{"compound": "LaFI2", "system": "two-dimensional crystal, bilayer, parallel stacking, I over La", "method": "r2SCAN+D3(BJ)", "binding energy of the two layers [J/m²]": 0.198}
{"compound": "TiRhCu2Ni2", "space_group": "P-4m2", "system": "2 + 2 superlattice", "method": "WC", "energy of formation [eV per atom]": -0.24}
{"compound": "FeCo2Ir2ZnGa2", "space_group": "P4/mmm", "system": "2 + 2 superlattice", "method": "vdW-DF2", "remark": "doubtful: it includes the strain energy of another functional's geometry", "energy of formation [eV per atom]": -0.02}
{"compound": "orthorhombic Mo2NiPt", "space_group": "Pmm2, no. 25", "system": "1/1 superlattice", "method": "LDA", "remark": "doubtful: it includes the strain energy of another functional's geometry", "energy of formation [eV per atom]": -0.18}
{"compound": "trigonal Ca2MgBeSb2H2", "space_group": "P3m1, no. 156", "system": "3/3 superlattice", "method": "TM", "remark": "doubtful: the cell may not be fully relaxed", "computed band gap [eV]": 0.85}
{"compound": "YErPd2As2P2", "space_group": "P4mm", "system": "1 + 1 superlattice", "method": "PBEsol+DMFT", "largest lasting moment of a d shell in the paramagnet [μB]": 0.041, "largest instantaneous moment of a d shell [μB]": 0.783, "mass enhancement of the quasiparticles": 1.024}
{"compound": "rhombohedral Hf3Ti3Te4Se2", "space_group": "R32, no. 155", "system": "2/2 superlattice", "method": "HSE", "computed band gap [eV]": 0.00}
{"compound": "monoclinic Cu2AlGaO4", "space_group": "P2/m, no. 10", "system": "1/1 superlattice", "method": "SevenNet-l3i5 (machine-learned potential)", "shear modulus (Hill average) [GPa]": 62.21, "Young's modulus (Hill average) [GPa]": 165.0, "Poisson's ratio (Hill average)": 0.326, "longitudinal speed of sound in a polycrystal [km/s]": 6.590, "transverse speed of sound in a polycrystal [km/s]": 3.348, "elastic Debye temperature [K]": 506.0}
{"compound": "SiS2", "system": "two-dimensional crystal, bilayer, 0° twist, S atop S", "method": "LDA", "electron affinity [eV]": 5.32}
{"compound": "tetragonal YLuLa6O2", "space_group": "P4/mmm, no. 123", "system": "1/1 superlattice", "method": "HSE", "density of states within about 0.4 eV of the Fermi level [states/eV per atom]": 0.744}
{"compound": "cubic Ir3Sn", "space_group": "Pm-3m, no. 221", "method": "r²SCAN", "density of states within about 0.4 eV of the Fermi level [states/eV per atom]": 0.960}
{"compound": "hexagonal CaFe2Ni3", "space_group": "P6/mmm, no. 191", "method": "SevenNet-0 (machine-learned potential)", "elastic constant C44 [GPa]": 51.88, "Poisson's ratio (Hill average)": 0.317, "longitudinal speed of sound in a polycrystal [km/s]": 5.587, "transverse speed of sound in a polycrystal [km/s]": 2.893, "elastic Debye temperature [K]": 396.3}
{"compound": "VMoGe4", "space_group": "Cmme", "system": "2 + 2 superlattice", "method": "r²SCAN", "density of states within about 0.4 eV of the Fermi level [states/eV per atom]": 0.353}
{"compound": "VCoGe2", "space_group": "P4/nmm", "method": "HISS", "computed band gap [eV]": 0.00}
{"compound": "monoclinic Ba3PtPd4Au4", "space_group": "P2, no. 3", "system": "2/2 superlattice", "method": "r²SCAN", "energy of formation [eV per atom]": -0.64}
{"compound": "orthorhombic Hf2I5Br", "space_group": "Amm2, no. 38", "method": "rev-vdW-DF2", "volume [Å³ per atom]": 35.7}
{"compound": "tetragonal NbPd", "space_group": "P4/nmm, no. 129", "method": "PBEsol+SOC", "computed band gap [eV]": 0.00}
{"compound": "orthorhombic ZnHgAs2P2", "space_group": "P2221, no. 17", "system": "2/2 superlattice", "method": "GGA-PBEsol", "volume [Å³ per atom]": 21.4}
{"compound": "rhombohedral TiSeHBr", "space_group": "R3m, no. 160", "method": "r2SCAN+D3(BJ)", "computed band gap [eV]": 1.25}
{"compound": "LiCoIrSi", "space_group": "R-3m", "system": "2 + 2 superlattice", "method": "GGA-PBEsol", "energy of formation [eV per atom]": -0.56}
{"compound": "monoclinic Y2SeSF2", "space_group": "P2/c, no. 13", "system": "2/2 superlattice", "method": "PET-MAD-S 1.6 (machine-learned potential)", "volume [Å³ per atom]": 20.3}
{"compound": "orthorhombic BaSrAg4Al2", "space_group": "Amm2, no. 38", "system": "1/1 superlattice", "method": "PET-OMat-S (machine-learned potential)", "elastic Debye temperature [K]": 156.7}
{"compound": "Cr4In", "space_group": "I4/m", "method": "r2SCAN-L", "remark": "not the ground state; doubtful", "density of states within about 0.4 eV of the Fermi level [states/eV per atom]": 0.822}
{"compound": "orthorhombic Co2NiCuAl4", "space_group": "Pmm2, no. 25", "method": "HSE", "computed band gap [eV]": 0.00}